DFT results

Q: What does PW91 give for an isolated sheet of AgInCl4 (C2/m, #12) (1 layer)?
A: The electron affinity is 4.5 eV.

Q: What does r²SCAN+rVV10 give for an isolated sheet of GeBi2S2Te2 (R3m, #160) (2 layers) (remark: doubtful)?
A: The electron affinity is 4.9 eV.

Task: estimate the PBEsol result for a (11-20)-oriented surface of InAl4P2As3 (R3m, #160) (4.0 Å film).
Answer: electron affinity 3.8 eV

Q: What does TPSS give for an isolated sheet of 4H-stannic sulfide (1 layer)?
A: The electron affinity is 5.2 eV.
In experiments on SnS2 (P-3m1), the electron affinity is 4.2 eV.